{"formula": "amorphous indium gallium zinc oxide with an atomic ratio of In:Ga:Zn = 2:1:1", "case": "O atom (bonded to 1 In, 1 Ga and 1 Zn; 3.99 Å from the defect) at an O vacancy with one H 2.3 Å away (charge -1; as H on metal; the missing O was bonded to 1 In and 2 Ga; the metals nearest to the vacant site are Ga at 1.7 Å, In at 1.7 Å, Ga at 2.2 Å, Zn at 3.2 Å and In at 3.2 Å)", "xc": "r²SCAN", "remark": "not checked against measurements; a learned potential made the glass; it may ionize in a larger cell; metals trap two of the electrons, and in HSE06 such forms are almost never as stable as charge +1; without the cell's charged background, about 0.2 eV higher per unit of positive charge; with the core hole its sign may differ", "initial-state O 1s binding-energy shift (relative to its element's mean in the defect-free film) [eV]": -0.10, "initial-state O 1s binding-energy shift (relative to the same atom without the defect) [eV]": -0.06}
{"formula": "amorphous In-Ga-Zn oxide (In:Ga:Zn = 3:1:2)", "case": "O atom (bonded to 1 In, 1 Ga and 1 Zn; to 2 In, 1 Ga and 1 Zn without the defect; 3.42 Å from the defect) at an O vacancy with one H 2.1 Å away (charge -1; as H on metal; the missing O was bonded to 3 In; the metals nearest to the vacant site are In at 1.8 Å, In at 2.1 Å, In at 2.5 Å, In at 3.7 Å and In at 3.7 Å)", "xc": "r²SCAN", "remark": "not checked against measurements; a learned potential made the glass; the structure isn't a minimum in HSE06; it may ionize in a larger cell; metals trap two of the electrons, and in HSE06 such forms are almost never as stable as charge +1; without the cell's charged background, about 0.2 eV higher per unit of positive charge; with the core hole its sign may differ", "initial-state O 1s binding-energy shift (relative to its element's mean in the defect-free film) [eV]": 0.13, "initial-state O 1s binding-energy shift (relative to the same atom without the defect) [eV]": -0.39}
{"formula": "amorphous In-Zn-O with In:Zn = 1:3", "case": "O atom (bonded to 1 In and 3 Zn; 3.98 Å from the defect) at interstitial H (charge -1; as a hydroxyl; nearest metals Zn at 2.5 Å, Zn at 2.6 Å, Zn at 2.7 Å, Zn at 2.7 Å and In at 2.9 Å)", "xc": "r²SCAN", "remark": "not checked against measurements; a learned potential made the glass; it may ionize in a larger cell; metals trap two of the electrons, and in HSE06 such forms are almost never as stable as charge +1; includes a lasting rearrangement of the glass; without the cell's charged background, about 0.2 eV higher per unit of positive charge; with the core hole its sign may differ", "initial-state O 1s binding-energy shift (relative to its element's mean in the defect-free film) [eV]": 0.02, "initial-state O 1s binding-energy shift (relative to the same atom without the defect) [eV]": 0.08}
{"formula": "amorphous In-Ga oxide (In:Ga = 1:2)", "case": "O atom (bonded to 1 In and 2 Ga; 2.71 Å from the defect) at an O vacancy holding one H (charge +1; as H on metal; the missing O was bonded to 2 Ga; nearest metals Ga at 1.8 Å, Ga at 2.0 Å, Ga at 2.7 Å, In at 3.3 Å and In at 3.6 Å)", "xc": "r²SCAN", "remark": "not checked against measurements; a learned potential made the glass; without the cell's charged background, about 0.2 eV higher per unit of positive charge; with the core hole its sign may differ", "initial-state O 1s binding-energy shift (relative to its element's mean in the defect-free film) [eV]": 0.23, "initial-state O 1s binding-energy shift (relative to the same atom without the defect) [eV]": 0.17}
{"formula": "amorphous InGaZnO₄ with a low mass density of 5.24 g cm⁻³", "case": "O atom (bonded to 1 Ga and 2 Zn; 3.24 Å from the defect) at an O vacancy with one H 3.1 Å away (charge -1; as H on metal; the missing O was bonded to 1 In, 2 Ga and 1 Zn; the metals nearest to the vacant site are Zn at 1.6 Å, In at 2.0 Å, Ga at 2.3 Å, In at 3.2 Å and Ga at 3.4 Å)", "xc": "r²SCAN", "remark": "not checked against measurements; a learned potential made the glass; it may ionize in a larger cell; metals trap two of the electrons, and in HSE06 such forms are almost never as stable as charge +1; without the cell's charged background, about 0.2 eV higher per unit of positive charge; with the core hole its sign may differ", "initial-state O 1s binding-energy shift (relative to its element's mean in the defect-free film) [eV]": -0.10, "initial-state O 1s binding-energy shift (relative to the same atom without the defect) [eV]": -0.17}
{"formula": "amorphous indium gallium zinc oxide with an atomic ratio of In:Ga:Zn = 3:2:1", "case": "O atom (bonded to 2 In and 2 Zn; to 3 In and 2 Zn without the defect; 2.58 Å from the defect) at an O vacancy holding two H (charge +2; as one H on metal and a hydroxyl; the missing O was bonded to 1 In, 1 Ga and 1 Zn; nearest metals Zn at 1.9 Å, Ga at 1.9 Å, In at 2.3 Å, Ga at 3.3 Å and In at 3.7 Å)", "xc": "r²SCAN", "remark": "not checked against measurements; a learned potential made the glass; without the cell's charged background, about 0.2 eV higher per unit of positive charge; with the core hole its sign may differ", "initial-state O 1s binding-energy shift (relative to its element's mean in the defect-free film) [eV]": 0.32, "initial-state O 1s binding-energy shift (relative to the same atom without the defect) [eV]": 0.42}
{"formula": "amorphous In-Ga-Zn oxide (In:Ga:Zn = 2:3:1)", "case": "O atom (bonded to 1 In, 2 Ga and 1 Zn; 3.74 Å from the defect) at an O vacancy with one H 5.5 Å away (charge +1; as H on metal; the missing O was bonded to 1 In and 2 Ga; the metals nearest to the vacant site are Ga at 1.8 Å, Ga at 2.1 Å, In at 2.3 Å, Ga at 2.8 Å and Ga at 3.3 Å)", "xc": "r²SCAN", "remark": "not checked against measurements; a learned potential made the glass; without the cell's charged background, about 0.2 eV higher per unit of positive charge; with the core hole its sign may differ", "initial-state O 1s binding-energy shift (relative to its element's mean in the defect-free film) [eV]": 0.63, "initial-state O 1s binding-energy shift (relative to the same atom without the defect) [eV]": 0.01}
{"formula": "amorphous Ga-Zn-O with Ga:Zn = 1:1", "case": "O atom (bonded to 2 Ga and 1 Zn; 3.74 Å from the defect) at an O vacancy (charge 0; the missing O was bonded to 1 Ga and 2 Zn; nearest metals Ga at 1.4 Å, Zn at 1.5 Å, Zn at 1.8 Å, Ga at 3.3 Å and Ga at 3.4 Å)", "xc": "r²SCAN", "remark": "not checked against measurements; a learned potential made the glass; with the core hole its sign may differ", "initial-state O 1s binding-energy shift (relative to its element's mean in the defect-free film) [eV]": 0.01, "initial-state O 1s binding-energy shift (relative to the same atom without the defect) [eV]": -0.07}
{"formula": "amorphous indium gallium zinc oxide with an atomic ratio of In:Ga:Zn = 1:4:1", "case": "O atom (bonded to 2 In and 1 Ga; 3.52 Å from the defect) at an O vacancy holding one H (charge -1; as H on metal; the missing O was bonded to 2 Ga and 1 Zn; nearest metals Ga at 1.5 Å, Ga at 1.5 Å, Zn at 2.1 Å, Zn at 3.5 Å and Zn at 3.6 Å)", "xc": "r²SCAN", "remark": "not checked against measurements; a learned potential made the glass; metals trap two of the electrons, and in HSE06 such forms are almost never as stable as charge +1; without the cell's charged background, about 0.2 eV higher per unit of positive charge; with the core hole its sign may differ", "initial-state O 1s binding-energy shift (relative to its element's mean in the defect-free film) [eV]": 0.17, "initial-state O 1s binding-energy shift (relative to the same atom without the defect) [eV]": -0.07}
{"formula": "amorphous In-Zn-O with In:Zn = 1:5", "case": "O atom (bonded to 1 In and 3 Zn; 3.65 Å from the defect) at interstitial H (charge -1; as H on metal; nearest metals Zn at 1.7 Å, Zn at 1.7 Å, Zn at 2.9 Å, Zn at 3.1 Å and Zn at 3.2 Å)", "xc": "r²SCAN", "remark": "not checked against measurements; a learned potential made the glass; usually not the lowest form at this charge; without the cell's charged background, about 0.2 eV higher per unit of positive charge; with the core hole its sign may differ", "initial-state O 1s binding-energy shift (relative to its element's mean in the defect-free film) [eV]": 0.46, "initial-state O 1s binding-energy shift (relative to the same atom without the defect) [eV]": 0.14}
{"formula": "amorphous In-Ga-O with In:Ga = 1:1", "case": "O atom (bonded to 2 In and 2 Ga; 2.67 Å from the defect) at an O vacancy holding two H (charge 0; as two H on metals; the missing O was bonded to 3 Ga; nearest metals Ga at 1.6 Å, Ga at 2.1 Å, Ga at 2.4 Å, In at 3.3 Å and Ga at 3.4 Å)", "xc": "r²SCAN", "remark": "not checked against measurements; a learned potential made the glass; includes a lasting rearrangement of the glass; with the core hole its sign may differ", "initial-state O 1s binding-energy shift (relative to its element's mean in the defect-free film) [eV]": 0.38, "initial-state O 1s binding-energy shift (relative to the same atom without the defect) [eV]": 0.19}
{"formula": "amorphous In-Zn-O with In:Zn = 2:1", "case": "O atom (bonded to 4 In; 3.99 Å from the defect) at an O vacancy (charge +2; the missing O was bonded to 3 In and 1 Zn; nearest metals In at 2.3 Å, In at 2.5 Å, In at 2.6 Å, In at 2.8 Å and Zn at 2.9 Å)", "xc": "r²SCAN", "remark": "not checked against measurements; a learned potential made the glass; includes a lasting rearrangement of the glass; without the cell's charged background, about 0.2 eV higher per unit of positive charge; with the core hole its sign may differ", "initial-state O 1s binding-energy shift (relative to its element's mean in the defect-free film) [eV]": 0.14, "initial-state O 1s binding-energy shift (relative to the same atom without the defect) [eV]": 0.00}
{"formula": "amorphous indium gallium zinc oxide with an atomic ratio of In:Ga:Zn = 1:3:6", "case": "O atom (bonded to 1 In and 3 Zn; 2.59 Å from the defect) at an O vacancy holding one H (charge -1; as H on metal; the missing O was bonded to 1 Ga and 3 Zn; nearest metals Zn at 1.7 Å, Ga at 1.8 Å, Zn at 2.1 Å, Zn at 2.1 Å and Ga at 3.4 Å)", "xc": "r²SCAN", "remark": "not checked against measurements; a learned potential made the glass; it may ionize in a larger cell; metals trap two of the electrons, and in HSE06 such forms are almost never as stable as charge +1; without the cell's charged background, about 0.2 eV higher per unit of positive charge; with the core hole its sign may differ", "initial-state O 1s binding-energy shift (relative to its element's mean in the defect-free film) [eV]": 0.35, "initial-state O 1s binding-energy shift (relative to the same atom without the defect) [eV]": 0.05}
{"formula": "amorphous Ga-Zn-O with Ga:Zn = 2:1", "case": "O atom (bonded to 2 Ga and 1 Zn; 3.19 Å from the defect) at an O vacancy (charge 0; the missing O was bonded to 3 Ga; nearest metals Ga at 1.4 Å, Ga at 1.5 Å, Ga at 2.8 Å, Ga at 3.4 Å and Ga at 3.6 Å)", "xc": "r²SCAN", "remark": "not checked against measurements; a learned potential made the glass; includes a lasting rearrangement of the glass; with the core hole its sign may differ", "initial-state O 1s binding-energy shift (relative to its element's mean in the defect-free film) [eV]": -0.24, "initial-state O 1s binding-energy shift (relative to the same atom without the defect) [eV]": -0.35}
{"formula": "amorphous In-Zn-O with In:Zn = 1:2", "case": "O atom (bonded to 2 In and 2 Zn; 3.77 Å from the defect) at an O vacancy (charge +2; the missing O was bonded to 5 Zn; nearest metals Zn at 2.0 Å, Zn at 2.1 Å, Zn at 2.1 Å, Zn at 2.5 Å and Zn at 2.5 Å)", "xc": "r²SCAN", "remark": "not checked against measurements; a learned potential made the glass; includes a lasting rearrangement of the glass; without the cell's charged background, about 0.2 eV higher per unit of positive charge; with the core hole its sign may differ", "initial-state O 1s binding-energy shift (relative to its element's mean in the defect-free film) [eV]": -0.16, "initial-state O 1s binding-energy shift (relative to the same atom without the defect) [eV]": 0.17}
{"formula": "amorphous In-Ga-O with In:Ga = 2:1", "case": "O atom (neighbours Ga at 1.88 Å (which has 4 O), In at 2.09 Å (5 O), In at 2.13 Å (5 O); 2.59 Å from the defect) at an O vacancy (charge +2; the missing O was bonded to 4 In; nearest metals In at 2.1 Å, In at 2.2 Å, In at 2.4 Å, In at 2.7 Å and In at 3.2 Å)", "xc": "r²SCAN", "remark": "not checked against measurements; a learned potential made the glass; without the cell's charged background, about 0.2 eV higher per unit of positive charge; with the core hole its sign may differ", "initial-state O 1s binding-energy shift (relative to its element's mean in the defect-free film) [eV]": 0.29, "initial-state O 1s binding-energy shift (relative to the same atom without the defect) [eV]": 0.69}